{"formula": "SnHgCuNaSSe3", "sg": "P1, #1", "xc": "r²SCAN+rVV10", "remark": "doubtful: it includes the strain energy of another functional's geometry", "energy of mixing from Na2HgSnSSe3 and Cu2HgSnSSe3 in the Cm structure [meV/atom]": 13.57}